First-principles data

transition-state theory on ωB97M-V//r²SCAN+rVV10 predicts that the reaction [C5H7O2]* + Hf(NO3)4 → NO3* + [C5H7O2]Hf(NO3)3 at a full inhibitor layer of acetylacetone (enol) (bound by Hacac + NH2* → C5H7O2* + NH3; 3.4 per nm²) on amorphous Si3N4 film surface with NH2 and NH site densities of 4.3 and 4.3 nm⁻², respectively (10 Pa gas pressure, 1.16 nm² cell) (remark: not checked against measurements; a higher saddle may lie on the way; from a constrained structure, not a true saddle; its edge-sharing tetrahedra may be unusually reactive; one patch of a glass that a learned potential made; the slab has a lower form; with estimated vibrations) has an Arrhenius parameter Ea for the rate constant from the adsorbed state at 250 °C of 4.36 eV, a base-10 logarithm of the unimolecular rate constant from the adsorbed state in s⁻¹ at 250 °C of -28.9, a log10 of the backward rate constant (s⁻¹) at 250 °C of -19.0 and a log10 of the probability of reaction per gas-surface collision at 250 °C of -34.7.
RPBE on r²SCAN geometries gives an interstitial Al atom (Al_{i}) in Ta4N5 [I4/m, tetragonal] (remark: not checked against measurements) a solution energy of Al relative to bulk Al of 0.80 eV.
r²SCAN+rVV10 predicts that wurtzite GaN with Ca on 4.17% of the cation sites and Ti on 4.17% of the cation sites (stress-free, one quasi-random Ga44Ca2Ti2N48 cell) has a cell volume normalised by the number of cation sites of 23.13 Å³, an axial ratio of 1.620 and a ⟨u⟩ of 0.3778.
DFT-r2SCAN gives a Li substitutional on Hf (Li_{Hf}) in baddeleyite-type HfO2 (total magnetic moment 2 μB for q = +1 and 1 μB for q = 0) (remark: the same atoms are lower as another defect; one charge would lose its carrier to a band; the host also self-traps holes; from an extrapolated curve; such barriers missed their lab check, and real ones can be far lower) a height of the crossing point above the initial-state minimum in the configuration coordinate diagram, hole capture at q = 0 of 0.24 eV and a Marcus barrier height for hole trapping at the defect with charge 0 of 0.26 eV.
scalar-relativistic r²SCAN gives a pair of neutral Sr and Ta atoms in vacuum (most stable electronic state found) an E(HOMO) at a distance of 1.4 Å of -2.96 eV, an E(HOMO) at a distance of 1.5 Å of -2.84 eV, an E(HOMO) at a distance of 1.6 Å of -2.74 eV, an E(HOMO) at a distance of 1.8 Å of -3.08 eV, an E(HOMO) at a distance of 2 Å of -3.40 eV and an E(HOMO) at a distance of 2.2 Å of -3.15 eV.
PBEsol + Boltzmann transport predicts that Ta3B2 [P4/mbm, tetragonal] (remark: the same calculation in r2SCAN missed its lab check) has a ρa(673 K), phonon-limited of 26.5 μΩ cm, a c-axis phonon-limited resistivity at 673 K of 15.8 μΩ cm and an orientationally averaged phonon-limited resistivity at 673 K of 21.6 μΩ cm.
HSE06 (partly with r²SCAN force constants) + T-matrix and Boltzmann transport gives Mo on Zn's site in wurtzite ZnO [P63mc] (charge +4, no free-carrier scattering, 1e20 defects/cm³) (remark: the same calculation in r2SCAN missed its lab check on dopants that give free carriers; the defect's scattering is probably a little low; the change in the bonds probably reaches beyond the atoms calculated; the longest shear waves are probably too slow; rough, as an atom is too loosely held to be harmonic) an average inverse relaxation time for phonon-defect scattering at 0.5 THz (force-constant change ΔK only) of 0.42 ns⁻¹ and an average inverse relaxation time for phonon-defect scattering at 1 THz (force-constant change ΔK only) of 6.7 ns⁻¹.
harmonic transition-state theory on r²SCAN+rVV10//rev-vdW-DF2 gives scission of surface-bound Zn(C2H5)2 into surface-bound Zn(C2H5) and C2H5 on Ir(111) predosed with Zn to 15.5 atoms/nm² (supercell area of 1.03 nm²) (remark: the same calculation in rev-vdW-DF2 missed its lab check on clean surfaces' barriers; may be too fast, as any rise to the separated fragments isn't counted) a 200 °C forward rate constant, log10(k/s⁻¹) of 11.4, a 300 °C forward rate constant, log10(k/s⁻¹) of 11.5, a 400 °C forward rate constant, log10(k/s⁻¹) of 11.6 and a log10 of the probability of reaction per surface impingement from the gas at 300 °C of 0.0.
PBEsol on r²SCAN geometries gives an extra Ti atom in amorphous Ta36Si14N50 (relaxed from the largest voids, mean over sites) (remark: not checked against measurements; a learned potential made the glass; the glass settled further at some sites) a solution energy relative to bulk Ti of -1.92 eV.
DFT-r2SCAN gives Mg at the bcc Mo Σ9 (114)[1-10] symmetric tilt GB (solute coverage of one atom per 0.84 nm²) (remark: this method missed its lab check) a solute binding energy at the most stable site relative to a substitutional site in bulk Mo, negative if bound of -1.10 eV.
ωB97M-V//PBE0-D3(BJ) predicts that the gas-phase reaction Zr(vinyl)(NMe2)3 → ZrH(NMe2)3 + C2H2 (remark: not checked against measurements) has a ΔH(298 K) of reaction of 176.9 kJ mol⁻¹, a G(products) − G(reactants) at 298 K and 1 bar of 138 kJ mol⁻¹, a G(products) − G(reactants) at 500 K and 1 bar of 109 kJ mol⁻¹ and a G(products) − G(reactants) at 700 K and 1 bar of 79 kJ mol⁻¹.
scalar-relativistic r²SCAN predicts that an isolated neutral Y–Y atom pair (lowest electronic state found, classical scattering by the repulsive part of the potential, Y striking Y at rest, by laboratory energy) (remark: not checked against measurements) has a −(1/N)(dE/dx)_n at E = 200 eV of 502 eV Å², a −(1/N)(dE/dx)_n at E = 600 eV of 937 eV Å², a −(1/N)(dE/dx)_n at E = 2000 eV of 1640 eV Å² and a −(1/N)(dE/dx)_n at E = 6000 eV of 2550 eV Å².
r²SCAN+rVV10 predicts that one H2O molecule in organosilicate glass (SiCOH) with one methyl group to each Si (modelled as Si22C22O33H66) (at one cell's lowest site, centred 2.29 Å from the nearest atom of the undisturbed glass, closest contact H to O 2.09 Å, at rest) (remark: the glass is a bond-switching model) has a net AIM charge on the molecule of -0.02 e, a maximum intramolecular bond distance of 0.972 Å, a maximum atomic displacement of the glass of 0.27 Å and a glass strain energy of 0.04 eV.
CCSD(T)//ωB97X-D3(BJ) predicts that the gas-phase dissociation SnH2Et2 → SnH2Et + C2H5 (remark: not checked against measurements) has a dissociation energy at 0 K of 2.79 eV.
r²SCAN-D4//PBE0-D3(BJ) predicts that gaseous NiCl2(cod) (cod: 1,5-cyclooctadiene) (remark: a ground state's spin is unsure) has a singlet energy relative to the triplet of 11.1 kJ mol⁻¹.
rev-vdW-DF2 predicts that CH2CNHC adsorbed on the Ru(0001) surface has a Bader net charge Q_ads of -0.80 e, a ΔΦ_ads at an area of 1.02 nm² per adsorbate of -0.64 eV and a harmonic ν_max of the adsorbate of 3314 cm^-1.